Computed values

* ZrB2 (zirconium boride) (P6/mmm), brittle cleavage parallel to the (11-20) crystallographic plane, AlB2 prototype, cleaved along a stepped path in a 5.49 Å by 7.10 Å cell: r2SCAN (remark: not checked against measurements) relaxed work of separation (both faces together, for the lowest structure found in r2SCAN) 6.64 J/m²
* amorphous mixed oxide of indium, gallium and zinc in the atomic proportions 1:3:6, O atom (bonded to 2 Ga and 1 Zn; 3.09 Å from the defect) at an O vacancy holding one H (charge -1; as H on metal; the missing O was bonded to 2 Ga and 1 Zn; nearest metals Ga at 1.7 Å, Zn at 1.9 Å, Ga at 2.5 Å, Zn at 3.2 Å and Ga at 3.3 Å): LAK on r2SCAN geometries (remark: such values missed their lab check; a learned potential made the glass; it may ionize in a larger cell; metals trap two of the electrons, and in HSE06 such forms are almost never as stable as charge +1) quadrupole coupling C_Q of ¹⁷O -4.26 MHz
* orthorhombic (Pca2_1) Hf0.5Zr0.5O2(001) ferroelectric capacitor with W(110) electrodes at zero bias, 8 cation planes thick, ordered alloy, bcc W strained to fit the film, abrupt single-domain model, polarization counted from cubic fluorite, with Hf in place of all the outermost cations at its top interface, at the bottom electrode: RPBE on r2SCAN+rVV10 geometries (remark: the same calculation in r2SCAN+rVV10 missed its lab check; includes any change in the interface's bonding) change in the electron barrier on polarization switching (pointing away from the electrode minus toward it) -0.50 eV
* amorphous In-Ga-Zn oxide (In:Ga:Zn = 2:1:2), Zn atom (bonded to 4 O; 3.33 Å from the defect) at an O vacancy with one H 2.2 Å away (charge -1; as H on metal; the missing O was bonded to 2 In and 1 Zn; the metals nearest to the vacant site are Zn at 1.7 Å, In at 2.0 Å, In at 2.4 Å, Zn at 2.9 Å and Ga at 3.5 Å): HSE06 on r2SCAN geometries (remark: such values missed their lab check; a learned potential made the glass; metals trap two of the electrons, and in HSE06 such forms are almost never as stable as charge +1) quadrupole coupling C_Q of ⁶⁷Zn -13.9 MHz